DFT results

* BaAlGeF (space group P4/nmm): PET-OMat-S (machine-learned potential) mean atomic volume 22.8 Å³/atom
* ScCoTiSi2 (space group C2/m), manganese dopant on a cobalt site (Mn_Co), 1 in 6: HSE06 hybrid DFT substitution energy 1.90 eV
* CsScHgF6 (space group P312), neutral O interstitial, 27-atom cell, from the pure elements: r2SCAN+D3(BJ)-ATM E_f 2.22 eV
* Ba2CuTeO6 (space group I4/mmm), neutral oxygen interstitial (O_i), 30-atom cell: HISS net spin magnetization integrated over the cell 3 Bohr magnetons, maximum local spin moment 0.836 Bohr magnetons
* Ruddlesden-Popper strontium orthotitanate (space group I4/mmm), sodium dopant on a titanium site (Na_Ti), 1 in 5: r2SCAN meta-GGA net spin magnetization integrated over the cell 3 Bohr magnetons, maximum local spin moment 0.732 Bohr magnetons
* SrFeRhAs2(100) surface (space group I-4m2), 7.9 Å film: r2SCAN meta-GGA work function φ 3.82 eV
* SrPd2Ga (space group R-3m), neutral Sr vacancy (16-fold site), 48-atom cell: DFT-LDA DOS within ~0.4 eV of EF 0.404 states/eV per atom
* TiSe5 (space group Cmcm), bismuth dopant on a selenium site (Bi_Se) (3-fold site), 3.33% Bi: r2SCAN+D3(BJ)-ATM (remark: doubtful: the moment doesn't fit the electron count, so bands are partly filled on this k-mesh) calculated E_gap (HOMO-LUMO) 0.000 eV